Simulation summary

Formula & Space group & Case & Functional & Remark & Mean transverse strain [%] \\
\hline
MnFe2Ni2 & P4/mmm & -1.5% uniaxial strain along [001] & GGA-PBE & doubtful & 0.676 \\
ordered FeSe$_{0.5}$Te$_{0.5}$ & P4/nmm & uniaxial strain ε = +3% along [110] & PBE+D3(BJ) & - & -0.780 \\
Ni$_{3}$Pt$_{2}$Co$_{4}$Fe$_{5}$ & P4mm & uniaxial strain ε = +1.5% along [001] & GGA-PBE & - & -0.625 \\
PdNiZn2 & P4/mmm & +0.8% uniaxial strain along [110] & GGA-PBE & - & -0.245 \\
V3S4Se2 & P-3m1 & +1.5% uniaxial strain along [11-20] & PBE+D3(BJ) & - & -0.304 \\
ordered Hf$_{0.4}$Zr$_{0.6}$N & R$\bar{3}$m & uniaxial strain ε = -2.4% along [1$\bar{1}$00] & GGA-PBEsol & - & 0.705 \\
gamma-WO$_{3}$ & - & uniaxial strain ε = +0.8% along [001] & GGA-PBE & doubtful: the cells may differ in a second way, such as a distortion that only some of them made, so their differences needn't come from the stated change & -0.384 \\
Ni$_{3}$Pd$_{3}$CoMn & P$\bar{4}$m2 & uniaxial strain ε = +1% along [001] & GGA-PBEsol & - & -0.366 \\
SnTiSr$_{2}$O$_{6}$ & I4/m & uniaxial strain ε = -0.75% along [001] & GGA-PBEsol & - & 0.229 \\
Pb$_{8}$S$_{6}$SeTe & R$\bar{3}$m & uniaxial strain ε = -1.5% along [0001] & GGA-PBE & - & 0.505 \\
Li2TiWO6 & R3 & -2.4% uniaxial strain along [0001] & GGA-PBE & - & 0.601 \\
Al$_{5}$Ga$_{2}$P$_{2}$As$_{5}$ & R3m & uniaxial strain ε = -3% along [1$\bar{1}$00] & GGA-PBE & - & 0.743 \\